wurtzite aluminium nitride, Y-Zn pair (Y_Al–Zn_Al), charge +1, spin 1, about C1 symmetry, nucleus: Al with 4 N at 1.85 to 1.88 Å, 1.87 Å from the atom with the most spin
functional: PBEsol on HSE06 geometries
quadrupole coupling eQVzz/h of ²⁷Al: -4.33 MHz
net spin on the atom (in its Voronoi cell): -0.001 electrons

α-aluminium oxide, Al-site Co (Co_Al), charge -2, spin 1, about C3 symmetry, nucleus: Al with 6 O at 1.78 to 2.00 Å, 3.56 Å from the atom with the most spin, mean of 3 alike
functional: HSE06
quadrupole coupling eQVzz/h of ²⁷Al: -5.91 MHz
field-gradient asymmetry η: 0.43
net spin on the atom (in its Voronoi cell): 0.001 electrons